| Compound | Symmetry | Case | Theory | Remark | Result |
|---|---|---|---|---|---|
| Cd5Ag | P-6m2 | - | PET-OMAD-S (machine-learned potential) | - | lowest q = 0 optical phonon frequency ν_opt (minus sign if imaginary) 28.09 cm⁻¹ |
| Ga4Al3P7 | R3m | - | PBEsol | - | lowest q = 0 optical phonon frequency ν_opt (minus sign if imaginary) 46.98 cm⁻¹; average electronic part of the relative permittivity 9.582; lattice thermal conductivity (κxx + κyy + κzz)/3 at 300 K 45.33 W/mK; 300 K lattice thermal conductivity (LTC) transverse to the c axis 52.83 W/mK; lattice thermal conductivity in the c direction at 300 K 30.32 W/mK; κl,avg (300 K, no isotope scattering) 47.18 W/mK |
| PbSiSnSr2 | Pm | -1.2% biaxial strain in the (010) plane | r2SCAN | - | lowest q = 0 optical phonon frequency ν_opt (minus sign if imaginary) 52.40 cm⁻¹ |
| F6Na8S | R-3 | - | PET-MAD-S 1.6 (machine-learned potential) | - | lowest q = 0 optical phonon frequency ν_opt (minus sign if imaginary) 61.15 cm⁻¹ |
| CsKIn2Pb2 | P4mm | - | HISS | - | lowest q = 0 optical phonon frequency ν_opt (minus sign if imaginary) 13.53 cm⁻¹ |
| EuGe2-type BaSi2 | - | +1.5% biaxial strain in the (10-10) plane, other dimensions held | r2SCAN | - | lowest q = 0 optical phonon frequency ν_opt (minus sign if imaginary) 129.8 cm⁻¹ |
| Cs2CuF6K double perovskite | - | -2.4% biaxial strain in the (111) plane | HSE12 | - | lowest q = 0 optical phonon frequency ν_opt (minus sign if imaginary) 62.75 cm⁻¹ |
| Li4N2Zn | R-3m | - | PBEsol | - | lowest q = 0 optical phonon frequency ν_opt (minus sign if imaginary) 206.9 cm⁻¹; average electronic part of the relative permittivity 5.574; n∞ (orientational average) 2.361; birefringence (ne − no) 0.513 |
| NbRu3TaTi | P3m1 | - | PET-MAD-S 1.6 (machine-learned potential) | - | lowest q = 0 optical phonon frequency ν_opt (minus sign if imaginary) 123.3 cm⁻¹ |
| LiZn3Zr4 | P4/mmm | - | PBEsol | - | lowest q = 0 optical phonon frequency ν_opt (minus sign if imaginary) 69.62 cm⁻¹; phonon-limited basal-plane resistivity at 300 K 63.13 micro-ohm cm; c-axis resistivity due to electron-phonon scattering at 300 K 83.45 micro-ohm cm; total EPC strength λ 0.531; 300 K electron mean free path 3.121 nm |
| BaIr2Sn2 | I4/mmm | - | SevenNet-l3i5 (machine-learned potential) | - | lowest q = 0 optical phonon frequency ν_opt (minus sign if imaginary) 14.19 cm⁻¹ |
| KNbTe2 | P-6m2 | - | PET-OMat-S (machine-learned potential) | - | lowest q = 0 optical phonon frequency ν_opt (minus sign if imaginary) 88.21 cm⁻¹; lattice thermal conductivity (κxx + κyy + κzz)/3 at 300 K 4.469 W/mK; 300 K lattice thermal conductivity (LTC) transverse to the c axis 5.249 W/mK; lattice thermal conductivity in the c direction at 300 K 2.911 W/mK; κl,avg (300 K, no isotope scattering) 4.542 W/mK |
| F6NO2Pt | Cmmm | at 3 GPa | rVV10 | - | lowest q = 0 optical phonon frequency ν_opt (minus sign if imaginary) -42.60 cm⁻¹ |
| antifluorite Li2Te | Fm-3m | -0.5% biaxial strain in the (001) plane | r2SCAN | - | lowest q = 0 optical phonon frequency ν_opt (minus sign if imaginary) 254.1 cm⁻¹; average electronic part of the relative permittivity 4.568; n∞ (orientational average) 2.137; birefringence (ne − no) 0.004 |
| H6HfK2 | P-62m | +0.5% biaxial strain in the (0001) plane | r2SCAN | - | lowest q = 0 optical phonon frequency ν_opt (minus sign if imaginary) 84.98 cm⁻¹; average electronic part of the relative permittivity 3.516; n∞ (orientational average) 1.875; birefringence (ne − no) 0.179 |
| Heusler FeCo2Ge | Fm-3m | -1.2% uniaxial strain along [110] | HSE06 | - | lowest q = 0 optical phonon frequency ν_opt (minus sign if imaginary) 204.1 cm⁻¹ |
| BaZnSn | C2/m | - | PBEsol | - | lowest q = 0 optical phonon frequency ν_opt (minus sign if imaginary) 61.01 cm⁻¹ |
| RuTi3 | Immm | +2% biaxial strain in the (001) plane | r2SCAN | - | lowest q = 0 optical phonon frequency ν_opt (minus sign if imaginary) 168.3 cm⁻¹ |
| InNbO4 | F-43m | - | r2SCAN | - | lowest q = 0 optical phonon frequency ν_opt (minus sign if imaginary) 11.98 cm⁻¹ |
| Br2ClHRb4 | P2/m | -1% uniaxial strain along [001] | r2SCAN | - | lowest q = 0 optical phonon frequency ν_opt (minus sign if imaginary) 34.70 cm⁻¹ |
| Ge2TaTi2Zr | P4mm | - | PBEsol | - | lowest q = 0 optical phonon frequency ν_opt (minus sign if imaginary) 103.0 cm⁻¹; phonon-limited basal-plane resistivity at 300 K 25.64 micro-ohm cm; c-axis resistivity due to electron-phonon scattering at 300 K 65.06 micro-ohm cm; total EPC strength λ 0.363; 300 K electron mean free path 4.466 nm |
| CV2 | P-3m1 | -1.2% uniaxial strain along [11-20] | HSE06 | - | lowest q = 0 optical phonon frequency ν_opt (minus sign if imaginary) 210.3 cm⁻¹ |
| Ge2NiZr | P4/nmm | - | PBEsol | - | lowest q = 0 optical phonon frequency ν_opt (minus sign if imaginary) 99.59 cm⁻¹; phonon-limited basal-plane resistivity at 300 K 21.63 micro-ohm cm; c-axis resistivity due to electron-phonon scattering at 300 K 40.85 micro-ohm cm; total EPC strength λ 0.317; 300 K electron mean free path 6.050 nm |
| AlGa2NSb2 | Imm2 | - | PBEsol | - | lowest q = 0 optical phonon frequency ν_opt (minus sign if imaginary) 43.07 cm⁻¹ |
| Fe3TiZr2 | R-3m | - | PBEsol | - | lowest q = 0 optical phonon frequency ν_opt (minus sign if imaginary) 133.7 cm⁻¹ |
| BrF2Na | P63/mmc | - | r2SCAN+D3(BJ) | - | lowest q = 0 optical phonon frequency ν_opt (minus sign if imaginary) -46.67 cm⁻¹; average electronic part of the relative permittivity 2.385; n∞ (orientational average) 1.544 |
| CoNi2Pd | R3m | +2.4% biaxial strain in the (0001) plane | PBEsol | - | lowest q = 0 optical phonon frequency ν_opt (minus sign if imaginary) 83.23 cm⁻¹ |
| Pb4Se2STe | Pm | - | LDA | doubtful: it relaxed to a cell whose proportions differ from the given one's by over 8% | lowest q = 0 optical phonon frequency ν_opt (minus sign if imaginary) -32.06 cm⁻¹ |
| Bi2Mn2Sr | I4/mmm | at 0.5 GPa | PBEsol | - | lowest q = 0 optical phonon frequency ν_opt (minus sign if imaginary) 44.03 cm⁻¹ |
| In4Al3P4Bi3 | R3m | - | PET-MAD-S 1.6 (machine-learned potential) | - | lowest q = 0 optical phonon frequency ν_opt (minus sign if imaginary) 21.09 cm⁻¹ |
| YB6 | Pm-3m | - | r2SCAN | - | lowest q = 0 optical phonon frequency ν_opt (minus sign if imaginary) 117.5 cm⁻¹ |
| N3Ta4 | I4/mmm | - | PET-OMat-S (machine-learned potential) | - | lowest q = 0 optical phonon frequency ν_opt (minus sign if imaginary) 94.75 cm⁻¹ |